DFT results

* K₂Pb₂Se₂S (C2/m, No. 12): hybrid DFT (HSE06) calculated energy band gap 1.25 eV
* V₃Mn (Cmcm, No. 63): DFT (r2SCAN) calculated energy band gap 0.00 eV
* BiMnRhO₆ (P4₂nm, No. 102): r2SCAN+U calculated energy band gap 0.00 eV
* K₂Np₂S₅ (Cmce, No. 64): hybrid DFT (HSE06) calculated energy band gap 0.67 eV
* CaI₂·6H₂O (P321, No. 150): hybrid DFT (HSE06) calculated energy band gap 4.34 eV
* C10H12CdO8 (C2/c): r2SCAN+rVV10 calculated energy band gap 3.68 eV
* K₂ZrW₃O₁₂ (R3̄m, No. 166): hybrid DFT (HSE06) calculated energy band gap 4.03 eV
* Ca₂Cu(Te₂O₄F₂)(TeO₃)₂ (P1̄, No. 2): DFT (r2SCAN) calculated energy band gap 1.85 eV
* Y₆PdTe₅ (C2/m, No. 12): hybrid DFT (HSE06) calculated energy band gap 0.00 eV
* Eu₂Mg(BO₃)₂ (C2/m, No. 12): hybrid DFT (HSE06) calculated energy band gap 2.65 eV
* OsPS (P2₁/c, No. 14): GW (G0W0 from r2SCAN) calculated energy band gap 1.40 eV
* CuHfF₆ (Fm3̄m, No. 225): DFT (r2SCAN) calculated energy band gap 0.85 eV